Crystal & Case & Theory & Remark & Isotropic part of the manganese-55 hyperfine interaction [MHz] & ⁵⁵Mn dipolar HFC constant (A∥ − A_iso)/2 [MHz] \\
\hline
wurtzite gallium nitride & (Mn_Ga + As_N) complex, charge -1, spin 5/2, about C3v symmetry, nucleus: Mn with 3 N at 2.05 Å and 1 As at 2.35 Å, part of the defect and with the most spin & DD-PBE0 on HSE06 geometries & transition-metal guests' couplings missed their lab check; the orbital term is left out, and may be large & -83.1 & -2.20 \\